Simulation summary

We ran DFT-HSE06 on BaLaAu2Sn2 (#164) (+1.5% axial strain in the [0001] direction) and found that its density of states within about 0.2 eV of the Fermi level is 0.558 states/eV per atom. When BaRh3B2 (#191) is calculated with mBEEF, the density of states within about 0.2 eV of the Fermi level is 0.284 states/eV per atom. When Hf2ZrLiN (#123) is calculated with r2SCAN-L, the density of states within about 0.2 eV of the Fermi level is 0.540 states/eV per atom. When CoNi4 (#71) is calculated with DFT-r2SCAN, the density of states within about 0.2 eV of the Fermi level is 1.069 states/eV per atom, the spin polarisation near the Fermi level is -73.84 % and the largest spin moment on one atom is 1.992 μB. When ScRhAu2 (#123) is calculated with BEEF-vdW, the density of states within about 0.2 eV of the Fermi level is 0.189 states/eV per atom. We ran DFT-HSE06 on PdCu4 (I4/m) (+2.25% uniaxial strain along [001], other dimensions held) and found that its density of states within about 0.2 eV of the Fermi level is 0.249 states/eV per atom, its energy relative to the unstrained cell is 3.268 meV/atom and its uniaxial stress, positive in tension is 3.536 GPa. We ran LDA (VWN) on Cd5Cu (P4/mmm) and found that its density of states within about 0.2 eV of the Fermi level is 0.381 states/eV per atom. When La2CoNiSe6 (#148) is calculated with v2-sregTM, the density of states within about 0.2 eV of the Fermi level is 0.563 states/eV per atom.